DFT results

DFT-r2SCAN predicts that a freestanding 1.14 nm thick membrane with (001) surface orientation, made of tetragonal TaP in I4<sub>1</sub>md (Ta-terminated upper face, dissimilar lower face, 8 atomic layers, 300 K, current flow along the in-plane <100> axis of lower conductance) (remark: not checked against measurements; magnetic here, unlike the bulk, perhaps spuriously; functionals differ widely on its moments) has a ballistic conductance per unit width at E − E<sub>F</sub> = -0.2 eV of 5.94 G₀/nm, a ballistic conductance per unit width at E − E<sub>F</sub> = -0.1 eV of 4.92 G₀/nm, a ballistic conductance per unit width at E − E<sub>F</sub> = +0.1 eV of 3.30 G₀/nm and a ballistic conductance per unit width at E − E<sub>F</sub> = +0.2 eV of 3.64 G₀/nm. DFT-r2SCAN predicts that a free-standing 0.61 nm thick (110) film of NiAl in Pm-3m (3 atomic layers, with 8.6 O atoms/nm² adsorbed in an ordered layer on the top face, 300 K, current along [001]) (remark: not checked against measurements) has a ballistic conductance per unit width at E − E<sub>F</sub> = -0.2 eV of 6.68 G₀/nm, a ballistic conductance per unit width at E − E<sub>F</sub> = -0.1 eV of 6.76 G₀/nm, a ballistic conductance per unit width at E − E<sub>F</sub> = +0.1 eV of 5.46 G₀/nm and a ballistic conductance per unit width at E − E<sub>F</sub> = +0.2 eV of 4.61 G₀/nm. DFT-r2SCAN predicts that a free-standing 4.95 nm thick (111) film of Al3Sc in Pm-3m (21 atomic layers, 300 K, current along [1-21]) (remark: not checked against measurements) has a ballistic conductance per unit width at E − E<sub>F</sub> = -0.2 eV of 27.3 G₀/nm, a ballistic conductance per unit width at E − E<sub>F</sub> = -0.1 eV of 25.8 G₀/nm, a ballistic conductance per unit width at E − E<sub>F</sub> = +0.1 eV of 24.5 G₀/nm and a ballistic conductance per unit width at E − E<sub>F</sub> = +0.2 eV of 23.2 G₀/nm. DFT-r2SCAN predicts that a freestanding 0.73 nm thick membrane with (111) surface orientation, made of cubic Mo in Im-3m (8-atomic-layer slab, ordered H adsorption on the top side at a coverage of 5.8 × 10¹⁴ atoms/cm², conduction along [1-21] at 300 K) (remark: not checked against measurements) has a ballistic conductance per unit width G/W of 4.96 G₀/nm, a specific ballistic conductance G<sub>b</sub>/A of 0.527 ×10¹⁵ S/m², a conductance per unit cross section relative to bulk in the ballistic limit of 0.442, a σ/σ<sub>bulk</sub> in the constant relaxation time approximation with τ = τ<sub>bulk</sub> of 0.138 and a ballistic conductance relative to the clean film along the same crystal direction of 0.683. DFT-r2SCAN predicts that a freestanding 1.18 nm thick membrane with (001) surface orientation, made of tetragonal NbAs in I4<sub>1</sub>md (8 atomic layers thick, inequivalent surfaces, Nb-terminated top covered by an ordered chlorine overlayer at 8.3 atoms nm⁻², T = 300 K, current ∥ the less conductive in-plane ⟨100⟩ axis) (remark: not checked against measurements) has a ballistic conductance per unit width G/W of 3.35 G₀/nm, a specific ballistic conductance G<sub>b</sub>/A of 0.220 ×10¹⁵ S/m², a conductance per unit cross section relative to bulk in the ballistic limit of 4.37 and a σ/σ<sub>bulk</sub> in the constant relaxation time approximation with τ = τ<sub>bulk</sub> of 2.84. PBEsol on rescaled r2SCAN geometries gives a freestanding 2.45 nm thick membrane with (111) surface orientation, made of cubic CoSi<sub>2</sub> in Fm-3m (slab of 24 atomic planes cleaved to leave Si 0.77 Å above the underlying Co plane on each face, conduction along [1-21] at 300 K) (remark: not checked against measurements) a ballistic conductance per unit width G/W of 24.5 G₀/nm, a specific ballistic conductance G<sub>b</sub>/A of 0.774 ×10¹⁵ S/m², a conductance per unit cross section relative to bulk in the ballistic limit of 0.946 and a σ/σ<sub>bulk</sub> in the constant relaxation time approximation with τ = τ<sub>bulk</sub> of 0.763. PBEsol + non-self-consistent spin-orbit coupling on rescaled r2SCAN geometries gives a freestanding 1.16 nm thick membrane with (100) surface orientation, made of cubic Ir in Fm-3m (6-atomic-layer slab, ordered Cl adsorption on the top side at a coverage of 6.7 × 10¹⁴ atoms/cm², conduction along [011] at 300 K) (remark: not checked against measurements) a ballistic conductance per unit width at E − E<sub>F</sub> = -0.2 eV of 17.9 G₀/nm, a ballistic conductance per unit width at E − E<sub>F</sub> = -0.1 eV of 16.8 G₀/nm, a ballistic conductance per unit width at E − E<sub>F</sub> = +0.1 eV of 16.7 G₀/nm and a ballistic conductance per unit width at E − E<sub>F</sub> = +0.2 eV of 16.7 G₀/nm. DFT-r2SCAN predicts that a freestanding 0.91 nm thick membrane with (110) surface orientation, made of tetragonal MoSi<sub>2</sub> in I4/mmm (4 monolayers, 300 K, transport along [1-1-1]) (remark: not checked against measurements) has a ballistic conductance per unit width at E − E<sub>F</sub> = -0.2 eV of 6.07 G₀/nm, a ballistic conductance per unit width at E − E<sub>F</sub> = -0.1 eV of 5.11 G₀/nm, a ballistic conductance per unit width at E − E<sub>F</sub> = +0.1 eV of 4.30 G₀/nm and a ballistic conductance per unit width at E − E<sub>F</sub> = +0.2 eV of 4.35 G₀/nm. PBEsol + non-self-consistent spin-orbit coupling on rescaled r2SCAN geometries gives a freestanding 0.43 nm thick membrane with (100) surface orientation, made of cubic AlMo<sub>3</sub> in Pm-3n (3-layer slab, Al/Mo-terminated on both sides, transport along the lower-conductivity in-plane <100> direction at 300 K) (remark: not checked against measurements; functionals differ widely on its moments) a ballistic conductance per unit width G/W of 5.07 G₀/nm, a specific ballistic conductance G<sub>b</sub>/A of 0.913 ×10¹⁵ S/m², a conductance per unit cross section relative to bulk in the ballistic limit of 1.65 and a σ/σ<sub>bulk</sub> in the constant relaxation time approximation with τ = τ<sub>bulk</sub> of 1.29. DFT-r2SCAN gives a freestanding 3.06 nm thick membrane with (110) surface orientation, made of cubic Au in Fm-3m (21 monolayers, 300 K, transport along [1-10]) (remark: not checked against measurements) a ballistic conductance per unit width G/W of 36.2 G₀/nm, a specific ballistic conductance G<sub>b</sub>/A of 0.915 ×10¹⁵ S/m², a conductance per unit cross section relative to bulk in the ballistic limit of 1.01 and a σ/σ<sub>bulk</sub> in the constant relaxation time approximation with τ = τ<sub>bulk</sub> of 0.968. DFT-r2SCAN predicts that a free-standing 1.1 nm thick (111) film of Rh in Fm-3m (5 atomic layers, with 8 N atoms/nm² adsorbed in an ordered layer on the top face, 300 K, current along [1-21]) (remark: not checked against measurements; magnetic here, unlike the bulk, perhaps spuriously; functionals differ widely on its moments; the adsorbed layer is unstable against desorbing as molecules) has a ballistic conductance per unit width G/W of 22.3 G₀/nm, a specific ballistic conductance G<sub>b</sub>/A of 1.58 ×10¹⁵ S/m², a conductance per unit cross section relative to bulk in the ballistic limit of 0.683, a σ/σ<sub>bulk</sub> in the constant relaxation time approximation with τ = τ<sub>bulk</sub> of 0.469, a relative contribution of the majority spin channel to the total ballistic conductance of 47 % and a ballistic conductance relative to the clean film along the same crystal direction of 0.908. DFT-r2SCAN gives a free-standing 1.84 nm thick (110) film of CuAl2 in I4/mcm (17 atomic layers, both faces Al-terminated and cut 1.35 Å above the next Al layer, 300 K, current along [1-1-1]) (remark: not checked against measurements) a ballistic conductance per unit width at E − E<sub>F</sub> = -0.2 eV of 19.6 G₀/nm, a ballistic conductance per unit width at E − E<sub>F</sub> = -0.1 eV of 18.7 G₀/nm, a ballistic conductance per unit width at E − E<sub>F</sub> = +0.1 eV of 17.8 G₀/nm and a ballistic conductance per unit width at E − E<sub>F</sub> = +0.2 eV of 17.1 G₀/nm. RPBE on rescaled r2SCAN geometries gives a freestanding 1.12 nm thick membrane with (111) surface orientation, made of cubic AlRu in Pm-3m (13 atomic layers, Al-terminated on both sides, ordered Cl adlayer of 6.5 atoms/nm² on the top surface, T = 300 K, transport along [1-21]) (remark: not checked against measurements) a ballistic conductance per unit width G/W of 11.7 G₀/nm, a specific ballistic conductance G<sub>b</sub>/A of 0.800 ×10¹⁵ S/m², a conductance per unit cross section relative to bulk in the ballistic limit of 0.601, a σ/σ<sub>bulk</sub> in the constant relaxation time approximation with τ = τ<sub>bulk</sub> of 0.322 and a ballistic conductance relative to the clean film along the same crystal direction of 1.12. RPBE on rescaled r2SCAN geometries predicts that a free-standing 1.27 nm thick (111) film of CoSi in P213 (20 atomic layers, unlike faces with the top one Co-terminated and cut 0.71 Å above the next Si layer, 300 K, current along [1-21]) (remark: not checked against measurements; functionals differ widely on its moments) has a ballistic conductance per unit width at E − E<sub>F</sub> = -0.2 eV of 2.51 G₀/nm, a ballistic conductance per unit width at E − E<sub>F</sub> = -0.1 eV of 2.17 G₀/nm, a ballistic conductance per unit width at E − E<sub>F</sub> = +0.1 eV of 3.40 G₀/nm and a ballistic conductance per unit width at E − E<sub>F</sub> = +0.2 eV of 2.74 G₀/nm. PBEsol + non-self-consistent spin-orbit coupling on rescaled r2SCAN geometries gives a free-standing 3.02 nm thick (0001) film of MoP in P-6m2 (19 atomic layers, both faces Mo-terminated, 300 K, current along [1-100]) (remark: not checked against measurements) a ballistic conductance per unit width G/W of 24.1 G₀/nm, a specific ballistic conductance G<sub>b</sub>/A of 0.621 ×10¹⁵ S/m², a conductance per unit cross section relative to bulk in the ballistic limit of 1.00 and a σ/σ<sub>bulk</sub> in the constant relaxation time approximation with τ = τ<sub>bulk</sub> of 0.691. PBEsol on rescaled r2SCAN geometries predicts that a free-standing 0.67 nm thick (010) film of NiSi in Pnma (4 atomic layers, with 3.5 O atoms/nm² adsorbed in an ordered layer on the top face, 300 K, current along [100]) (remark: not checked against measurements) has a ballistic conductance per unit width at E − E<sub>F</sub> = -0.2 eV of 3.15 G₀/nm, a ballistic conductance per unit width at E − E<sub>F</sub> = -0.1 eV of 3.62 G₀/nm, a ballistic conductance per unit width at E − E<sub>F</sub> = +0.1 eV of 3.45 G₀/nm and a ballistic conductance per unit width at E − E<sub>F</sub> = +0.2 eV of 4.48 G₀/nm. RPBE on rescaled r2SCAN geometries predicts that a freestanding 1.8 nm thick membrane with (111) surface orientation, made of cubic AlRh in Pm-3m (21 atomic layers thick, Al-terminated top and bottom, current in the [1-21] direction at 300 K) (remark: not checked against measurements) has a ballistic conductance per unit width G/W of 10.5 G₀/nm, a specific ballistic conductance G<sub>b</sub>/A of 0.445 ×10¹⁵ S/m², a conductance per unit cross section relative to bulk in the ballistic limit of 1.03 and a σ/σ<sub>bulk</sub> in the constant relaxation time approximation with τ = τ<sub>bulk</sub> of 0.776. RPBE on rescaled r2SCAN geometries gives a free-standing 1.17 nm thick (001) film of WSi2 in I4/mmm (9 atomic layers, both faces Si-terminated and cut 1.29 Å above the next W layer, 300 K, current along [010]) (remark: not checked against measurements) a ballistic conductance per unit width G/W of 5.99 G₀/nm, a specific ballistic conductance G<sub>b</sub>/A of 0.393 ×10¹⁵ S/m², a conductance per unit cross section relative to bulk in the ballistic limit of 3.00 and a σ/σ<sub>bulk</sub> in the constant relaxation time approximation with τ = τ<sub>bulk</sub> of 1.80. PBEsol on rescaled r2SCAN geometries predicts that a freestanding 0.85 nm thick membrane with (110) surface orientation, made of cubic AlIr in Pm-3m (4 monolayers, 300 K, transport along [1-10]) (remark: not checked against measurements) has a ballistic conductance per unit width at E − E<sub>F</sub> = -0.2 eV of 7.44 G₀/nm, a ballistic conductance per unit width at E − E<sub>F</sub> = -0.1 eV of 6.87 G₀/nm, a ballistic conductance per unit width at E − E<sub>F</sub> = +0.1 eV of 6.13 G₀/nm and a ballistic conductance per unit width at E − E<sub>F</sub> = +0.2 eV of 5.64 G₀/nm. DFT-r2SCAN predicts that a freestanding 0.32 nm thick membrane with (11-20) surface orientation, made of hexagonal Pd<sub>2</sub>Si in P-62m (5 atomic layers thick, different top and bottom surfaces, top Pd-terminated and truncated 0.44 Å above the next Pd layer down, conduction along [0001] at 300 K) (remark: not checked against measurements) has a ballistic conductance per unit width G/W of 1.89 G₀/nm, a specific ballistic conductance G<sub>b</sub>/A of 0.451 ×10¹⁵ S/m², a conductance per unit cross section relative to bulk in the ballistic limit of 0.962 and a σ/σ<sub>bulk</sub> in the constant relaxation time approximation with τ = τ<sub>bulk</sub> of 0.508. PBEsol + non-self-consistent spin-orbit coupling on rescaled r2SCAN geometries gives a freestanding 0.73 nm thick membrane with (11-20) surface orientation, made of hexagonal WC in P-6m2 (5 monolayers, 300 K, transport along [0001]) (remark: not checked against measurements; functionals differ widely on its moments) a ballistic conductance per unit width G/W of 5.59 G₀/nm, a specific ballistic conductance G<sub>b</sub>/A of 0.597 ×10¹⁵ S/m², a conductance per unit cross section relative to bulk in the ballistic limit of 2.50 and a σ/σ<sub>bulk</sub> in the constant relaxation time approximation with τ = τ<sub>bulk</sub> of 1.70. DFT-PBEsol gives a free-standing 2.97 nm thick (0001) film of Co in P63/mmc (15 atomic layers, 300 K, current along [11-20]) (remark: not checked against measurements) a ballistic conductance per unit width G/W of 43.8 G₀/nm, a specific ballistic conductance G<sub>b</sub>/A of 1.14 ×10¹⁵ S/m², a conductance per unit cross section relative to bulk in the ballistic limit of 1.02, a σ/σ<sub>bulk</sub> in the constant relaxation time approximation with τ = τ<sub>bulk</sub> of 1.02 and a relative contribution of the majority spin channel to the total ballistic conductance of 43 %. DFT-r2SCAN predicts that a freestanding 0.51 nm thick membrane with (110) surface orientation, made of cubic Cu in Fm-3m (4 monolayers, 300 K, transport along [1-10]) (remark: not checked against measurements) has a ballistic conductance per unit width at E − E<sub>F</sub> = -0.2 eV of 8.41 G₀/nm, a ballistic conductance per unit width at E − E<sub>F</sub> = -0.1 eV of 8.70 G₀/nm, a ballistic conductance per unit width at E − E<sub>F</sub> = +0.1 eV of 9.15 G₀/nm and a ballistic conductance per unit width at E − E<sub>F</sub> = +0.2 eV of 9.39 G₀/nm. RPBE on rescaled PBEsol geometries gives a freestanding 2.94 nm thick membrane with (111) surface orientation, made of cubic Pt in Fm-3m (13 monolayers, 300 K, transport along [10-1]) (remark: not checked against measurements) a ballistic conductance per unit width at E − E<sub>F</sub> = -0.2 eV of 68.8 G₀/nm, a ballistic conductance per unit width at E − E<sub>F</sub> = -0.1 eV of 72.3 G₀/nm, a ballistic conductance per unit width at E − E<sub>F</sub> = +0.1 eV of 57.3 G₀/nm and a ballistic conductance per unit width at E − E<sub>F</sub> = +0.2 eV of 47.7 G₀/nm.